Relaxed structures from a DFT study of a free-standing (101) film of 6 cation layers cut from tetragonal (P42/nmc) Hf0.5Zr0.5O2; indexed on a 3.6 × 3.6 × 5.2 Å cell, Hf and Zr in alternate planes, with 2 H2O taken up on each face, doped with 1 Ti for Hf per 45 Å² cell

They can include metastable forms, forms that only their symmetry keeps from distorting, and reference structures, such as a clean host or a free molecule. Many lattices were held, and may come from another functional. Learned potentials proposed many of the starting structures, and made any amorphous part.

A film (8 H, 11 Hf, 52 O, 1 Ti and 12 Zr atoms), relaxed in r2SCAN+rVV10:
84
Lattice="7.1594 0 0 3.5797 6.2971 0 0 0 34.1" pbc="T T F"
H 1.821 2.345 7.02
H 5.399 2.365 7.011
O 1.826 1.469 7.412
O 5.406 1.482 7.387
H 3.594 0.105 7.651
H 7.207 0.104 7.65
O 3.603 6.212 8.598
O 7.201 6.212 8.599
O 5.403 3.672 8.999
O 8.983 3.668 9.013
Zr 1.824 1.385 9.416
Zr 5.404 1.382 9.387
Hf 3.615 4.407 9.702
Hf 7.192 4.407 9.702
O 3.619 2.185 10.105
O 7.188 2.184 10.106
O 5.401 5.824 10.474
O 8.982 5.829 10.475
O 3.616 4.325 11.695
O 7.189 4.325 11.694
O 1.824 1.668 12.01
O 5.401 1.664 12.032
Zr 5.401 5.676 12.537
Zr 8.982 5.687 12.533
Hf 3.612 2.46 12.622
Hf 7.193 2.459 12.625
O 3.609 0.211 13.162
O 7.195 0.215 13.152
O 5.405 3.808 13.477
O 8.979 3.807 13.464
O 3.609 2.336 14.652
O 7.199 2.334 14.657
O 5.398 5.95 14.96
O 8.985 5.952 14.952
Zr 8.978 3.646 15.512
Zr 5.403 3.655 15.535
Hf 3.611 0.471 15.552
Hf 7.192 0.472 15.566
O 3.604 4.498 16.131
O 7.196 4.51 16.121
O 1.829 1.774 16.425
O 5.404 1.768 16.419
O 3.609 0.322 17.605
O 7.216 0.315 17.61
O 5.409 3.944 17.909
O 8.965 3.9 17.909
Zr 1.823 1.635 18.483
Zr 5.374 1.593 18.474
Hf 3.589 4.741 18.504
Hf 7.205 4.764 18.519
O 3.615 2.498 19.053
O 7.16 2.461 19.091
O 5.439 6.028 19.387
O 8.986 6.042 19.364
O 3.525 4.603 20.553
O 7.359 4.566 20.58
O 5.346 1.802 20.845
O 1.829 1.954 20.848
Hf 7.116 2.68 21.354
Zr 5.342 5.909 21.402
Hf 3.624 2.734 21.512
Zr 8.975 5.88 21.497
O 7.214 0.514 21.996
O 3.52 0.378 22.082
O 5.376 4.023 22.152
O 9.213 4.003 22.523
O 7.063 2.698 23.385
O 4.077 2.387 23.488
O 5.449 0.026 23.817
O 5.253 5.938 23.931
Zr 5.401 3.828 24.249
Ti 8.842 3.806 24.33
Hf 3.503 0.572 24.375
Zr 7.196 0.911 24.443
O 1.85 2.048 24.827
O 7.321 4.719 24.858
O 3.408 4.236 25.176
O 5.967 2.342 25.621
H 3.441 5.007 25.84
H 5.237 1.886 26.118
O 0.165 0.106 26.332
O 3.914 0.921 26.312
H 3.229 1.358 26.825
H 6.887 0.499 27.089

A film (8 H, 11 Hf, 52 O, 1 Ti and 12 Zr atoms), relaxed in r2SCAN+rVV10:
84
Lattice="7.1594 0 0 3.5797 6.2971 0 0 0 34" pbc="T T F"
H 1.817 2.35 7.015
H 5.396 2.376 7.01
O 1.841 1.474 7.408
O 5.42 1.492 7.382
H 0.066 0.109 7.643
H 3.604 0.11 7.645
O 3.612 6.216 8.591
O 7.213 6.217 8.592
O 5.419 3.678 8.993
O 9 3.673 9.007
Zr 1.841 1.391 9.413
Zr 5.42 1.386 9.381
Hf 3.633 4.413 9.696
Hf 7.21 4.412 9.696
O 3.636 2.19 10.101
O 7.203 2.189 10.099
O 5.41 5.829 10.47
O 8.992 5.834 10.47
O 3.627 4.33 11.691
O 7.201 4.329 11.689
O 1.84 1.674 12.004
O 5.417 1.668 12.026
Zr 5.417 5.68 12.533
Zr 8.998 5.692 12.529
Hf 3.629 2.465 12.617
Hf 7.209 2.464 12.622
O 7.21 0.22 13.148
O 3.624 0.215 13.158
O 5.417 3.812 13.474
O 8.99 3.811 13.461
O 3.621 2.34 14.647
O 7.211 2.337 14.654
O 8.999 5.956 14.949
O 5.413 5.954 14.958
Hf 3.626 0.476 15.548
Zr 5.415 3.656 15.533
Zr 8.991 3.65 15.509
Hf 7.206 0.475 15.566
O 3.617 4.501 16.125
O 7.21 4.513 16.121
O 1.839 1.777 16.423
O 5.414 1.771 16.419
O 3.623 0.325 17.602
O 7.218 0.317 17.61
O 5.422 3.946 17.903
O 8.981 3.905 17.907
Zr 1.84 1.641 18.48
Zr 5.389 1.593 18.477
Hf 3.605 4.742 18.503
Hf 7.217 4.767 18.509
O 3.631 2.5 19.049
O 7.177 2.467 19.085
O 5.445 6.03 19.375
O 8.987 6.044 19.375
O 3.537 4.606 20.549
O 7.342 4.577 20.58
O 1.846 1.947 20.845
O 5.371 1.812 20.852
Hf 7.143 2.691 21.348
Zr 5.373 5.905 21.387
Hf 3.642 2.739 21.529
Zr 8.993 5.87 21.509
O 7.243 0.499 22.029
O 3.538 0.373 22.091
O 5.357 4.045 22.178
O 9.217 3.999 22.521
O 7.034 2.682 23.356
O 4.083 2.374 23.495
O 5.464 0.043 23.818
O 5.274 5.961 23.97
Zr 7.214 0.938 24.349
Zr 5.391 3.842 24.274
Hf 3.523 0.563 24.391
Ti 8.959 3.836 24.381
O 7.356 4.722 24.848
O 1.851 2.052 24.866
O 3.435 4.3 25.133
O 6.003 2.325 25.613
H 5.257 1.88 26.095
H 3.501 5.394 26.111
O 3.966 0.91 26.339
O 0.086 0.07 26.427
H 3.296 1.384 26.841
H 6.515 0.348 26.99

A film (8 H, 11 Hf, 52 O, 1 Ti and 12 Zr atoms), relaxed in r2SCAN+rVV10:
84
Lattice="7.1594 0 0 3.5797 6.2971 0 0 0 34.1" pbc="T T F"
H 1.816 2.328 6.98
H 5.395 2.355 6.979
O 1.815 1.453 7.375
O 5.395 1.47 7.352
H 3.583 0.088 7.615
H 7.203 0.088 7.614
O 3.595 6.196 8.562
O 7.193 6.197 8.562
O 5.395 3.659 8.964
O 8.974 3.653 8.978
Zr 1.815 1.372 9.379
Zr 5.395 1.367 9.352
Hf 3.606 4.393 9.668
Hf 7.183 4.392 9.668
O 3.61 2.17 10.069
O 7.179 2.169 10.07
O 5.393 5.811 10.44
O 8.974 5.815 10.441
O 3.608 4.311 11.662
O 7.181 4.311 11.66
O 1.815 1.657 11.979
O 5.392 1.651 11.999
Zr 5.392 5.664 12.503
Zr 8.973 5.675 12.501
Hf 3.603 2.448 12.592
Hf 7.184 2.447 12.594
O 3.6 0.198 13.129
O 7.186 0.203 13.119
O 5.397 3.797 13.446
O 8.972 3.796 13.433
O 3.601 2.324 14.621
O 7.19 2.323 14.626
O 5.39 5.938 14.931
O 8.977 5.942 14.922
Hf 3.602 0.46 15.523
Hf 7.184 0.461 15.536
Zr 5.396 3.645 15.505
Zr 8.971 3.636 15.482
O 3.595 4.486 16.103
O 7.19 4.499 16.091
O 1.821 1.765 16.396
O 5.397 1.758 16.391
O 3.599 0.312 17.576
O 7.211 0.305 17.58
O 5.401 3.934 17.88
O 8.958 3.887 17.883
Zr 5.366 1.582 18.444
Zr 1.814 1.623 18.455
Hf 3.581 4.731 18.476
Hf 7.198 4.753 18.492
O 3.609 2.487 19.026
O 7.15 2.45 19.067
O 8.98 6.032 19.332
O 5.43 6.016 19.359
O 3.516 4.59 20.529
O 7.354 4.556 20.552
O 5.337 1.789 20.819
O 1.823 1.944 20.814
Hf 7.109 2.667 21.328
Zr 5.334 5.895 21.374
Hf 3.614 2.721 21.476
Zr 8.966 5.872 21.472
O 7.209 0.507 21.954
O 3.508 0.371 22.054
O 5.377 4.004 22.12
O 9.194 3.984 22.492
O 7.058 2.679 23.369
O 4.057 2.388 23.464
O 5.436 0.027 23.754
O 5.243 5.923 23.882
Zr 5.394 3.822 24.214
Hf 3.478 0.583 24.343
Ti 8.819 3.774 24.293
Zr 7.17 0.881 24.425
O 1.841 2.024 24.8
O 7.316 4.709 24.84
O 3.392 4.239 25.133
O 5.94 2.342 25.597
H 3.422 4.942 25.847
H 5.244 1.864 26.113
O 0.123 0.104 26.311
O 3.927 0.806 26.284
H 4.205 0.04 26.792
H 7.278 0.617 27.121

A film (8 H, 11 Hf, 52 O, 1 Ti and 12 Zr atoms), relaxed in r2SCAN+rVV10:
84
Lattice="7.1594 0 0 3.5797 6.2971 0 0 0 34.7" pbc="T T F"
H 1.632 2.359 7.019
H 6.314 1.639 7.195
O 1.51 1.436 7.263
H 7.261 6.273 7.632
O 5.681 1.132 7.715
H 10.499 6.175 7.929
O 3.982 5.723 8.523
O 7.051 6.203 8.572
O 8.68 3.501 8.921
Zr 1.626 1.179 9.259
O 5.294 3.476 9.368
Zr 5.154 1.337 9.664
Hf 3.286 4.196 9.69
Hf 7.039 4.418 9.784
O 3.279 2.114 10.14
O 7.112 1.69 10.326
O 8.922 5.654 10.367
O 5.744 5.848 10.686
O 7.528 3.963 11.673
O 3.554 4.346 11.659
O 5.093 1.453 11.939
O 1.757 1.551 12.517
Zr 8.845 5.498 12.513
Hf 6.925 2.242 12.597
Zr 5.203 5.686 12.677
Hf 3.489 2.533 12.753
O 6.926 0.194 13.235
O 5.368 3.679 13.32
O 7.127 5.977 13.425
O 2.237 3.917 13.76
O 4.003 1.986 14.627
O 7.174 2.434 14.621
O 5.114 5.761 14.951
Zr 5.289 3.538 15.477
O 8.945 5.891 15.493
Hf 3.366 0.29 15.604
Hf 7.095 0.608 15.699
Zr 8.784 3.724 15.734
O 1.815 1.712 16.305
O 6.938 4.536 16.26
O 3.578 3.965 16.44
O 5.847 1.968 16.737
O 0.429 0.026 17.593
O 3.627 0.456 17.627
O 8.721 3.814 17.953
Zr 1.727 1.572 18.467
O 5.394 3.938 18.512
Hf 3.409 4.621 18.596
Zr 5.247 1.779 18.714
Hf 7.121 4.94 18.714
O 3.392 2.553 19.205
O 9.014 6.061 19.306
O 7.194 2.047 19.418
O 2.251 0.006 19.734
O 7.592 4.402 20.626
O 3.604 4.722 20.639
O 5.18 1.896 20.959
Zr 8.957 5.924 21.424
O 1.864 2.031 21.537
Hf 7.032 2.669 21.652
Zr 5.319 6.141 21.711
Hf 3.606 2.974 21.772
O 7.055 0.575 22.04
O 3.69 0.186 22.395
O 5.461 4.18 22.357
O 9.377 4.354 22.801
O 4.067 2.514 23.694
O 6.989 2.642 23.659
O 1.712 0.073 24.056
O 5.602 0.165 24.482
Hf 3.639 0.703 24.529
Zr 5.507 4.033 24.489
Ti 9.181 4.474 24.622
O 7.302 4.947 25.015
Zr 7.315 1.116 25.076
O 3.68 4.659 25.304
O 1.735 2.677 25.403
O 5.877 2.604 25.967
H 2.36 2.421 26.117
O 3.614 1.238 26.5
H 5.15 2.228 26.502
O 0.525 0.681 26.97
H 3.289 0.666 27.2
H 7.64 1.324 27.681

A film (8 H, 11 Hf, 52 O, 1 Ti and 12 Zr atoms), relaxed in r2SCAN+rVV10:
84
Lattice="7.1594 0 0 3.5797 6.2971 0 0 0 34" pbc="T T F"
H 1.842 2.362 6.98
H 5.419 2.373 6.978
O 1.839 1.484 7.369
O 5.418 1.491 7.356
H 3.621 0.117 7.614
H 7.212 0.116 7.613
O 3.623 6.224 8.561
O 7.215 6.224 8.562
O 5.418 3.682 8.966
O 8.998 3.68 8.973
Zr 1.838 1.397 9.372
Zr 5.417 1.393 9.357
Hf 3.629 4.419 9.666
Hf 7.208 4.418 9.665
O 3.631 2.196 10.07
O 7.205 2.195 10.069
O 5.417 5.836 10.435
O 8.999 5.84 10.442
O 3.631 4.337 11.659
O 7.206 4.337 11.657
O 1.839 1.679 11.978
O 5.418 1.674 11.992
Zr 5.418 5.689 12.494
Zr 8.999 5.698 12.505
Hf 3.63 2.471 12.586
Hf 7.207 2.472 12.588
O 3.623 0.223 13.125
O 7.215 0.227 13.12
O 5.423 3.822 13.437
O 8.996 3.813 13.429
O 3.646 2.346 14.616
O 7.197 2.346 14.622
O 5.416 5.947 14.924
O 9.001 5.977 14.911
Hf 3.619 0.482 15.519
Hf 7.218 0.481 15.527
Zr 8.994 3.648 15.477
Zr 5.42 3.668 15.497
O 3.61 4.514 16.084
O 7.225 4.526 16.081
O 1.847 1.79 16.372
O 5.421 1.76 16.396
O 3.542 0.333 17.582
O 7.316 0.32 17.58
O 5.423 3.983 17.838
O 8.989 3.873 17.877
Zr 5.394 1.616 18.427
Zr 1.846 1.608 18.468
Hf 3.601 4.748 18.452
Hf 7.23 4.76 18.473
O 3.671 2.516 19.028
O 7.15 2.467 19.032
O 8.994 6.071 19.256
O 5.462 5.983 19.478
O 7.488 4.54 20.486
O 3.447 4.619 20.477
O 1.868 1.959 20.703
O 5.357 1.759 20.89
Zr 7.193 2.691 21.306
Ti 5.318 5.908 21.344
Hf 3.619 2.781 21.389
Zr 8.979 5.866 21.404
O 7.334 0.453 21.882
O 5.365 4.141 22.028
O 3.37 0.25 22.05
O 9.149 3.954 22.376
O 7.022 2.665 23.342
O 3.972 2.416 23.394
O 9.028 6.254 23.731
O 5.11 5.903 23.983
Zr 5.363 3.838 24.177
Hf 3.384 0.553 24.297
Zr 8.872 3.847 24.336
Hf 7.145 0.913 24.466
O 7.18 4.78 24.831
O 1.804 1.919 24.873
O 3.53 4.145 25.324
O 5.944 2.35 25.553
H 3.554 4.972 25.931
H 5.194 1.895 26.035
O 3.965 0.906 26.215
O 7.127 0.092 26.331
H 3.287 1.338 26.743
H 6.541 0.407 27.022

A film (8 H, 11 Hf, 52 O, 1 Ti and 12 Zr atoms), relaxed in r2SCAN+rVV10:
84
Lattice="7.1594 0 0 3.5797 6.2971 0 0 0 33.8" pbc="T T F"
H 1.85 2.372 6.996
H 5.427 2.381 6.997
O 1.843 1.494 7.384
O 5.421 1.499 7.376
H 3.628 0.127 7.63
H 7.213 0.126 7.628
O 3.629 6.232 8.575
O 7.219 6.232 8.577
O 5.421 3.69 8.982
O 9.002 3.689 8.986
Zr 1.841 1.404 9.386
Zr 5.421 1.401 9.378
Hf 3.631 4.428 9.68
Hf 7.211 4.426 9.679
O 3.633 2.205 10.086
O 7.209 2.204 10.084
O 5.422 5.845 10.449
O 9.005 5.847 10.456
O 3.636 4.347 11.674
O 7.211 4.346 11.671
O 1.843 1.687 11.993
O 5.423 1.683 12.003
Zr 5.423 5.697 12.509
Zr 9.004 5.706 12.521
Hf 3.634 2.48 12.597
Hf 7.212 2.481 12.602
O 3.628 0.233 13.138
O 7.219 0.236 13.136
O 9.001 3.822 13.443
O 5.429 3.83 13.45
O 3.652 2.356 14.628
O 7.202 2.356 14.636
O 5.424 5.956 14.935
O 9.006 5.986 14.923
Hf 3.625 0.492 15.528
Hf 7.225 0.489 15.539
Zr 5.426 3.675 15.511
Zr 9 3.655 15.492
O 3.616 4.524 16.091
O 7.231 4.534 16.098
O 1.852 1.797 16.383
O 5.426 1.768 16.41
O 3.546 0.346 17.593
O 7.326 0.327 17.593
O 5.426 3.994 17.847
O 8.999 3.88 17.884
Zr 5.398 1.622 18.443
Zr 1.855 1.611 18.481
Hf 3.606 4.758 18.462
Hf 7.237 4.769 18.474
O 3.676 2.526 19.047
O 7.158 2.478 19.029
O 8.996 6.075 19.263
O 5.474 5.992 19.497
O 7.499 4.545 20.49
O 3.46 4.644 20.486
O 1.869 1.96 20.718
O 5.373 1.762 20.888
Zr 7.198 2.706 21.297
Hf 3.628 2.794 21.396
Ti 5.329 5.907 21.368
Zr 8.981 5.861 21.418
O 3.382 0.237 22.05
O 7.342 0.459 21.964
O 5.359 4.146 22.04
O 9.187 3.966 22.387
O 7.044 2.686 23.316
O 3.996 2.384 23.382
O 9.022 6.26 23.734
O 5.153 5.917 23.974
Zr 5.344 3.844 24.212
Hf 3.412 0.54 24.313
Hf 7.173 0.926 24.32
Zr 8.929 3.839 24.367
O 1.813 1.9 24.9
O 7.199 4.77 24.85
O 3.55 4.192 25.256
O 5.995 2.311 25.514
H 5.248 1.871 26.008
H 3.526 5.337 26.062
O 4.037 0.875 26.238
O 7.081 0.063 26.332
H 6.258 0.249 26.804
H 3.378 1.3 26.795

A film (8 H, 11 Hf, 52 O, 1 Ti and 12 Zr atoms), relaxed in r2SCAN+rVV10:
84
Lattice="7.1594 0 0 3.5797 6.2971 0 0 0 33.9" pbc="T T F"
H 1.812 2.31 7.014
H 5.389 2.319 7.014
O 1.816 1.432 7.402
O 5.395 1.438 7.397
H 3.593 0.061 7.652
H 7.183 0.061 7.651
O 3.6 6.17 8.599
O 7.185 6.17 8.6
O 5.39 3.631 9.006
O 8.968 3.629 9.01
Zr 1.809 1.344 9.405
Zr 5.389 1.343 9.398
Hf 3.599 4.366 9.706
Hf 7.178 4.366 9.706
O 3.601 2.144 10.104
O 7.178 2.143 10.108
O 5.39 5.788 10.478
O 8.973 5.788 10.478
O 3.604 4.285 11.699
O 7.178 4.286 11.698
O 1.812 1.631 12.025
O 5.389 1.631 12.03
Zr 5.389 5.645 12.54
Zr 8.973 5.649 12.537
Hf 3.6 2.423 12.637
Hf 7.181 2.421 12.628
O 3.602 0.176 13.158
O 7.181 0.177 13.163
O 5.39 3.773 13.483
O 8.972 3.775 13.476
O 3.594 2.298 14.67
O 7.188 2.3 14.657
O 5.393 5.923 14.969
O 8.972 5.919 14.97
Zr 5.401 3.62 15.535
Zr 8.966 3.617 15.527
Hf 3.604 0.434 15.564
Hf 7.182 0.445 15.588
O 3.603 4.477 16.117
O 7.183 4.464 16.153
O 1.783 1.744 16.446
O 5.418 1.746 16.437
O 3.603 0.301 17.589
O 7.182 0.275 17.659
O 5.379 3.902 17.934
O 8.988 3.889 17.916
Zr 1.819 1.602 18.501
Zr 5.37 1.585 18.502
Hf 3.599 4.706 18.481
Hf 7.2 4.728 18.561
O 7.175 2.466 19.02
O 3.595 2.433 19.162
O 5.532 6.025 19.42
O 8.828 6.033 19.411
O 3.541 4.662 20.485
O 7.329 4.408 20.66
O 5.463 1.892 20.83
O 1.714 1.982 20.912
Ti 7.132 2.654 21.303
Zr 5.3 5.911 21.448
Hf 3.636 2.752 21.495
Zr 8.969 5.852 21.484
O 3.545 0.395 22.001
O 7.147 0.508 22.063
O 5.217 4.061 22.191
O 9.402 4.09 22.486
O 7.152 2.788 23.19
O 4.054 2.34 23.485
O 5.223 6.018 23.822
O 9.021 6.252 23.952
Hf 7.208 1.009 24.238
Zr 5.332 3.883 24.253
Hf 3.451 0.594 24.421
Zr 8.934 3.937 24.419
O 1.813 1.977 24.919
O 7.151 4.792 24.921
O 3.594 4.258 25.287
O 6.057 2.323 25.482
H 5.312 1.875 25.979
H 3.662 5.447 26.088
O 0.181 0.161 26.303
O 4.036 0.983 26.325
H 6.627 0.441 26.886
H 3.399 1.474 26.852

A film (8 H, 11 Hf, 52 O, 1 Ti and 12 Zr atoms), relaxed in r2SCAN+rVV10:
84
Lattice="7.1594 0 0 3.5797 6.2971 0 0 0 34.4" pbc="T T F"
H 1.549 2.308 7.017
H 6.245 1.56 7.221
O 1.39 1.394 7.273
O 5.589 1.081 7.741
H 7.241 6.159 7.679
H 10.412 6.1 7.961
O 3.894 5.675 8.572
O 6.979 6.105 8.607
O 8.624 3.475 8.956
Zr 1.557 1.129 9.26
O 5.231 3.433 9.424
Zr 5.099 1.282 9.696
Hf 3.23 4.133 9.753
Hf 6.984 4.348 9.836
O 3.224 2.04 10.083
O 7.062 1.703 10.336
O 8.876 5.617 10.442
O 5.632 5.795 10.709
O 3.42 4.22 11.739
O 7.445 3.969 11.756
O 5.038 1.447 11.979
O 1.713 1.562 12.543
Hf 6.873 2.206 12.614
Zr 8.828 5.438 12.586
Zr 5.208 5.673 12.697
Hf 3.456 2.478 12.891
O 6.927 0.123 13.213
O 5.307 3.712 13.37
O 7.112 6.065 13.434
O 9.305 3.858 13.966
O 6.976 2.336 14.599
O 4.06 2.003 14.735
O 5.148 5.783 15.046
Zr 5.379 3.555 15.518
Zr 3.421 0.3 15.642
O 9.008 5.898 15.557
Hf 7.134 0.661 15.746
Ti 8.958 3.855 15.861
O 7.102 4.49 16.204
O 1.773 1.922 16.293
O 3.57 4.033 16.468
O 5.859 1.99 16.817
O 0.514 0.118 17.648
O 3.599 0.539 17.656
O 8.771 3.924 17.991
Zr 1.756 1.686 18.475
O 5.43 4.028 18.504
Hf 3.44 4.739 18.641
Zr 5.256 1.855 18.766
Hf 7.152 5.033 18.763
O 3.416 2.67 19.285
O 9.035 6.159 19.342
O 7.221 2.136 19.459
O 2.306 0.106 19.776
O 7.674 4.478 20.641
O 3.665 4.899 20.667
O 5.207 1.926 20.982
Zr 8.956 6.021 21.53
O 1.878 2.076 21.57
Hf 7.047 2.77 21.602
Hf 3.621 3.062 21.751
Zr 5.294 6.203 21.755
O 7.043 0.722 22.272
O 5.493 4.19 22.285
O 3.655 0.172 22.465
O 9.498 4.42 22.765
O 4.177 2.513 23.642
O 7.224 2.976 23.632
O 5.19 6.163 24.035
O 5.541 0.117 24.517
Zr 5.462 4.042 24.464
Hf 3.506 0.78 24.681
Zr 8.917 4.189 24.675
Hf 7.265 1.178 24.755
O 1.959 2.2 25.139
O 7.141 5.005 25.227
O 3.671 4.36 25.595
O 6.072 2.56 25.849
H 3.783 5.201 26.177
H 5.317 2.097 26.335
O 0.45 0.316 26.581
O 4.043 1.214 26.589
H 3.368 1.719 27.052
H 7.214 0.663 27.383

A film (8 H, 11 Hf, 52 O, 1 Ti and 12 Zr atoms), relaxed in r2SCAN+rVV10:
84
Lattice="7.1594 0 0 3.5797 6.2971 0 0 0 34" pbc="T T F"
H 1.83 2.305 7.016
H 5.408 2.416 6.996
O 5.405 1.52 7.342
O 1.826 1.447 7.447
H 0.12 0.118 7.65
H 3.531 0.117 7.65
O 3.574 6.218 8.588
O 7.238 6.218 8.588
O 5.407 3.691 8.976
O 8.985 3.667 9.022
Zr 5.406 1.385 9.334
Zr 1.827 1.404 9.46
Hf 3.616 4.417 9.693
Hf 7.196 4.418 9.695
O 3.639 2.195 10.1
O 7.173 2.194 10.102
O 5.406 5.824 10.467
O 8.985 5.847 10.467
O 3.603 4.336 11.687
O 7.211 4.335 11.689
O 1.827 1.702 11.977
O 5.403 1.654 12.045
Zr 5.401 5.67 12.532
Zr 8.984 5.709 12.525
Hf 3.626 2.472 12.619
Hf 7.183 2.468 12.615
O 3.591 0.228 13.145
O 7.214 0.232 13.14
O 5.404 3.823 13.453
O 8.992 3.795 13.469
O 3.719 2.336 14.661
O 7.108 2.346 14.657
O 8.982 6.013 14.916
O 5.398 5.913 14.954
Hf 3.589 0.469 15.532
Zr 8.971 3.659 15.491
Hf 7.207 0.478 15.554
Zr 5.401 3.627 15.553
O 3.559 4.507 16.1
O 7.231 4.531 16.1
O 1.826 1.804 16.331
O 5.45 1.732 16.584
O 0.278 0.277 17.558
O 3.483 0.355 17.562
O 5.396 4.017 17.774
O 8.966 3.825 17.959
Zr 1.805 1.594 18.43
Hf 3.601 4.749 18.42
Zr 7.174 4.788 18.441
Ti 5.32 1.616 18.474
O 6.994 2.373 19.028
O 3.728 2.47 18.991
O 8.999 6.166 19.176
O 5.49 6.002 19.408
O 7.482 4.525 20.482
O 3.488 4.647 20.456
O 1.807 1.971 20.732
O 5.28 1.746 20.846
Hf 7.049 2.663 21.264
Hf 3.586 2.775 21.422
Zr 5.284 5.928 21.403
Zr 8.936 5.894 21.37
O 7.162 0.559 21.95
O 5.392 3.997 22.025
O 3.493 0.305 22.078
O 9.29 4.061 22.419
O 7.123 2.744 23.319
O 4.023 2.396 23.413
O 5.146 5.923 23.791
O 9.026 6.232 23.878
Zr 5.382 3.828 24.179
Hf 3.422 0.571 24.34
Zr 8.868 3.904 24.35
Hf 7.183 0.945 24.381
O 1.848 1.939 24.847
O 7.141 4.796 24.89
O 3.571 4.168 25.309
O 5.997 2.328 25.52
H 3.634 5.017 25.897
H 5.251 1.864 26.012
O 3.999 0.956 26.25
O 0.181 0.114 26.251
H 3.338 1.431 26.761
H 6.885 0.493 27.004

A film (8 H, 11 Hf, 52 O, 1 Ti and 12 Zr atoms), relaxed in r2SCAN+rVV10:
84
Lattice="7.1594 0 0 3.5797 6.2971 0 0 0 34.1" pbc="T T F"
H 1.793 2.3 7.002
H 5.432 2.282 7.004
O 1.783 1.419 7.384
O 5.404 1.409 7.401
H 3.611 0.012 7.634
H 7.16 0.043 7.669
O 3.606 6.148 8.616
O 7.174 6.142 8.585
O 5.401 3.611 9.019
O 8.941 3.614 9.009
Zr 1.801 1.325 9.383
Zr 5.379 1.328 9.403
Hf 3.589 4.322 9.696
Hf 7.171 4.366 9.733
O 3.587 2.124 10.048
O 7.175 2.12 10.136
O 5.426 5.781 10.487
O 8.939 5.772 10.486
O 3.605 4.261 11.664
O 7.18 4.264 11.753
O 5.376 1.627 12.029
O 1.807 1.63 12.051
Zr 5.38 5.644 12.542
Zr 8.962 5.644 12.542
Hf 7.168 2.382 12.573
Hf 3.595 2.42 12.738
O 3.594 0.188 13.091
O 7.169 0.148 13.23
O 5.244 3.789 13.515
O 9.129 3.801 13.519
O 7.19 2.377 14.572
O 3.622 2.152 14.8
O 5.486 5.991 14.987
O 8.851 6.014 15.01
Ti 3.581 0.374 15.52
Zr 8.923 3.637 15.548
Hf 7.181 0.516 15.588
Zr 5.394 3.642 15.554
O 3.578 4.538 16.043
O 7.162 4.481 16.174
O 1.6 1.808 16.436
O 5.668 1.836 16.472
O 3.614 0.397 17.41
O 7.265 0.26 17.66
O 8.945 3.906 17.878
O 5.356 3.971 17.925
Zr 1.762 1.639 18.457
Zr 5.346 1.642 18.46
Hf 3.534 4.716 18.472
Hf 7.171 4.828 18.476
O 3.563 2.494 19.04
O 7.136 2.465 19.097
O 8.894 6.066 19.295
O 5.636 6.108 19.413
O 7.425 4.532 20.536
O 3.586 4.685 20.492
O 5.289 1.828 20.808
O 1.808 1.966 20.931
Hf 7.057 2.702 21.349
Zr 8.915 5.91 21.41
Zr 5.294 5.978 21.438
Hf 3.595 2.81 21.492
O 7.123 0.562 21.986
O 3.535 0.32 22.142
O 5.398 4.046 22.125
O 9.308 4.128 22.465
O 7.144 2.779 23.393
O 4.04 2.425 23.468
O 5.165 5.994 23.836
O 9.042 6.268 24.016
Zr 5.394 3.883 24.247
Hf 3.436 0.623 24.419
Zr 8.874 3.964 24.409
Hf 7.199 0.988 24.468
O 1.867 2.004 24.928
O 7.138 4.838 24.956
O 3.585 4.226 25.361
O 6.004 2.374 25.591
H 3.656 5.067 25.959
H 5.261 1.914 26.088
O 0.238 0.16 26.334
O 3.999 1 26.331
H 3.331 1.472 26.838
H 6.96 0.539 27.098
